Task: estimate the DFT-LDA result for ordered Zr0.5Ti0.5S0.5Se1.5 in Pm (under uniaxial strain of +1.5% in the [001] direction).
Answer: density of states within about 0.2 eV of the Fermi energy 0.158 states/eV per atom

Task: estimate the r²SCAN result for Fe3GeO4 in I-42m (remark: not the ground state).
Answer: density of states within about 0.2 eV of the Fermi energy 0.359 states/eV per atom, electron spin polarization in an energy window around E_F -100 % and highest spin moment of any atom 3.609 μB

Task: estimate the rMGGAC result for PtTaSe4 in C2/m.
Answer: density of states within about 0.2 eV of the Fermi energy 0.536 states/eV per atom

Q: What does r2SCAN+rVV10 give for Sc4AgNi2Li in R-3m?
A: The density of states within about 0.2 eV of the Fermi energy is 0.683 states/eV per atom.

Q: What does r²SCAN give for Ru7Mn3 in P3m1?
A: The density of states within about 0.2 eV of the Fermi energy is 0.966 states/eV per atom.

Task: estimate the vdW-DF2 result for Nb3Te2 in I4/mmm ([110] axis strained by +1.5%, remaining dimensions unchanged).
Answer: density of states within about 0.2 eV of the Fermi energy 0.514 states/eV per atom

Q: What does HSE give for AlCu6 in C2/m (constrained to the CoCu6 lattice)?
A: The density of states within about 0.2 eV of the Fermi energy is 0.221 states/eV per atom.

Task: estimate the rMS-RPBEl result for Ba2CdAuZn4 in Pm (constrained to the Ca2CdAuZn4 lattice).
Answer: density of states within about 0.2 eV of the Fermi energy 0.506 states/eV per atom

Q: What does r²SCAN give for In4AlN4As in I-4m2?
A: The density of states within about 0.2 eV of the Fermi energy is 0.117 states/eV per atom.

Q: What does r²SCAN give for Li3Ag2Cu in Amm2?
A: The density of states within about 0.2 eV of the Fermi energy is 0.295 states/eV per atom.

Q: What does GGA-PBEsol give for hcp Ru in P63/mmc (+1.5% uniaxial strain along [11-20])?
A: The density of states within about 0.2 eV of the Fermi energy is 0.797 states/eV per atom, the mean Fermi speed is 6.527 10⁵ m/s, the E_strain is 4.728 meV per atom and the uniaxial stress (+ tensile, − compressive) is 7.656 GPa.

Task: estimate the GGA-PBEsol result for La3Cd2Sn2 in Immm.
Answer: density of states within about 0.2 eV of the Fermi energy 1.017 states/eV per atom